Simulation summary

Ho3CuGeS7 (space group P6_3, no. 173) / HSE (remark: 4f levels left out) / computed direct gap Eg^dir 2.78 eV / computed band gap with SOC 2.77 eV
InNbO3 (space group P2_1/c, no. 14) / HSE / computed direct gap Eg^dir 1.01 eV / computed band gap with SOC 0.85 eV
K6Li4Ba5Mg5H30 (space group R-3m) / r²SCAN / computed direct gap Eg^dir 2.02 eV
scheelite-type barium tungsten oxide (space group I4_1/a, no. 88) / HSE / computed direct gap Eg^dir 6.38 eV / computed band gap with SOC 6.27 eV
Cu2HgAl2Te5 (space group C222_1, no. 20) / HSE / computed direct gap Eg^dir 1.61 eV / computed band gap with SOC 1.38 eV
MgWSiN4 (space group R3) / HSE / computed direct gap Eg^dir 3.99 eV / computed band gap with SOC 3.91 eV
Sn2GeO6 (space group P-42_1m, no. 113) / HSE / computed direct gap Eg^dir 2.79 eV / computed band gap with SOC 2.79 eV
ordered Hf1.5Zr1.5Mo2N3S4Br3 (space group P3, no. 143) / r²SCAN / computed direct gap Eg^dir 1.51 eV
wadsleyite (Mg2SiO4) (space group Imma) / HSE / computed direct gap Eg^dir 6.66 eV / density 3.47 g/cm3 / E_compound − E_competing phases 48 meV atom⁻¹; vs experimental value: density 3.477 g/cm³ (β, wadsleyite, calculated from X-ray cell); Mg2SiO4 (forsterite, Pnma): band gap 8.4 eV (single crystal)
LiCaAlN2 (space group P2_1/c, no. 14) / HSE / computed direct gap Eg^dir 4.04 eV
BiGaSe3 (space group Ama2) / HSE / computed direct gap Eg^dir 1.88 eV
ZnAs2O4 (space group Pnma) / HSE / computed direct gap Eg^dir 3.98 eV
Cu(BF4)F2 (space group P2_1/c, no. 14) / HSE / computed direct gap Eg^dir 2.62 eV
Eu6ClF13 (space group P21/m) / HSE / computed direct gap Eg^dir 0.12 eV
CsInO2 (space group I-42d) / r²SCAN / computed direct gap Eg^dir 2.48 eV / computed band gap with SOC 2.48 eV
ordered Hf0.5Ti0.5O2 (space group C2/c, no. 15) / HSE / computed direct gap Eg^dir 4.91 eV / computed band gap with SOC 4.82 eV; vs experimental value: Hf0.5Ti0.5O2 (orthorhombic, Pbcn): optical gap 3.42 eV (film, annealed, indirect allowed transition, XPS Hf:Ti 0.38:0.62, optical absorption)
CaAgSF (space group Pccm) / HSE / computed direct gap Eg^dir 3.03 eV / computed band gap with SOC 3.01 eV
sulfuryl azide fluoride (space group Cc, no. 9) / HSE / computed direct gap Eg^dir 6.13 eV
In2B3N3Se3 (space group P2, no. 3) / HSE / computed direct gap Eg^dir 2.19 eV / computed band gap with SOC 2.19 eV / density 3.07 g/cm3 / E_compound − E_competing phases 19 meV atom⁻¹
Na15Mg4Al7Sn4O30 (space group P1, no. 1) / HSE / computed direct gap Eg^dir 1.42 eV / computed band gap with SOC 1.33 eV
SrY2Te4 (space group Pnma, no. 62) / HSE / computed direct gap Eg^dir 1.45 eV / computed band gap with SOC 1.24 eV
PtHf7V8W4O48 (space group P1, no. 1) / HSE / computed direct gap Eg^dir 3.66 eV
Zr6GeTa2O18 (space group C2/c, no. 15) / HSE / computed direct gap Eg^dir 3.52 eV
ScAlF6 (space group Fm-3m, no. 225) / HSE / computed direct gap Eg^dir 9.22 eV